DFT results

Task: estimate the DFT (PBEsol) result for stannite-type CuZn2InS4 (+0.8% axial strain in the [110] direction).
Answer: softest optical mode frequency at q = 0 (negative if unstable) 81.40 cm^-1

Task: estimate the DFT (r2SCAN) result for LaInTe2 (space group R3m).
Answer: calculated Eg 0.8 eV

Q: What does SCAN give for Ti2C (space group Cmcm, orthorhombic) (keeping the Ti2O lattice)?
A: The near-Fermi-level density of states (DOS, window half-width ≈ 0.2 eV) is 0.549 states/eV per atom.

Task: estimate the optB88-vdW result for rock-salt GeSe (space group Fm-3m).
Answer: highest Gamma-point phonon wavenumber of the calculated cell 97.36 cm^-1

Task: estimate the DFT (r2SCAN) result for MoFe3Si2 (space group P4/mmm, tetragonal).
Answer: enthalpy of formation -0.1 eV per atom

Task: estimate the BLYP result for HfCuSi2 (space group P4/nmm) (remark: doubtful: it includes the strain energy of another functional's geometry).
Answer: enthalpy of formation -0.3 eV per atom

Task: estimate the DFT (r2SCAN) result for Ag3InGa2O6 (space group C2/m, monoclinic).
Answer: average volume per atom 13 A^3/atom

Task: estimate the DFT (r2SCAN) result for Mg3HgTe4 (space group P-43m, cubic) (at p = 6 GPa) (remark: without LO-TO splitting).
Answer: highest optical phonon frequency at Γ 310 cm^-1

Task: estimate the rVV10 result for Bi2STeSe (space group P2/m).
Answer: average volume per atom 31 A^3/atom

Task: estimate the hybrid DFT (HSE06) result for InGa4Bi5 (space group I-4m2, tetragonal) (keeping the InGa4Sb5 lattice).
Answer: calculated Eg 0.0 eV

Task: estimate the DFT (PBEsol) result for BaCdOSe (space group P63mc, hexagonal) (+0.75% equibiaxial strain in (0001)) (remark: without LO-TO splitting).
Answer: highest optical phonon frequency at Γ 497 cm^-1

Task: estimate the DFT (PBEsol) result for Rb2NaLiSe2 (space group P-4m2, tetragonal).
Answer: harmonic average of the effective mass of holes over crystal directions 1.011 m_0, shear modulus (VRH average) 11.78 GPa, Young's modulus (Voigt–Reuss–Hill average) 30.11 GPa, elastic constant C11 40.51 GPa and elastic constant C12 11.44 GPa

Q: What does DFT (PBEsol) give for Ti2Sn2O7 (space group C2/m)?
A: The softest optical mode frequency at q = 0 (negative if unstable) is 54.67 cm^-1.

Task: estimate the PET-MAD-S 1.6+D3(BJ) (machine-learned potential) result for Sb2SeS3 (space group Cm, monoclinic).
Answer: shear modulus (VRH average) 14.27 GPa, Young's modulus (Voigt–Reuss–Hill average) 36.15 GPa, highest Gamma-point phonon wavenumber of the calculated cell 361.6 cm^-1, alloy formation enthalpy from the C2/m parent compounds SbSe2 and SbS2 -3.027 meV/atom and Poisson's ratio (Voigt–Reuss–Hill average) 0.267

Task: estimate the hybrid DFT (HSE06) result for Co3Si (space group Fm-3m).
Answer: softest optical mode frequency at q = 0 (negative if unstable) 190.6 cm^-1

Task: estimate the DFT (PBEsol) result for CsKBi2O5 (space group P1, triclinic).
Answer: low-frequency dielectric constant 12

Q: What does DFT (r2SCAN) give for AlTe (space group Fm-3m, cubic) (-0.75% axial strain in the [001] direction)?
A: The average volume per atom is 25 A^3/atom.

Q: What does r2SCANh give for Ga7AlSb8 (space group R3m, rhombohedral)?
A: The calculated Eg is 0.9 eV.

Q: What does DFT (r2SCAN) give for Ga4GeAs2Se (space group I-42m, tetragonal)?
A: The enthalpy of formation is -0.4 eV per atom.

Q: What does optB88-vdW give for Li2BaCaP2 (space group P-3m1, trigonal)?
A: The calculated Eg is 0.7 eV.

Task: estimate the hybrid DFT (HSE06) result for wurtsalt ZnZrN2 (space group P3m1, trigonal).
Answer: calculated Eg 3.2 eV

Task: estimate the PET-OMat-S+D3(BJ) (machine-learned potential) result for AlBP2 (space group R3m, rhombohedral) (at p = 4 GPa).
Answer: softest optical mode frequency at q = 0 (negative if unstable) 144.9 cm^-1, average κL at 300 K 76.93 W/(m·K), 300 K lattice thermal conductivity (LTC) transverse to the c axis 77.57 W/(m·K), c-axis κ_lat at 300 K 75.63 W/(m·K) and average κL at 300 K (isotopically pure) 77.91 W/(m·K)

Task: estimate the HSEsol+SOC result for TiS (space group P-6m2).
Answer: calculated Eg 0.0 eV

Task: estimate the LDA (VWN) result for BaLaNi2Sb2 (space group P-3m1, trigonal).
Answer: calculated Eg 0.0 eV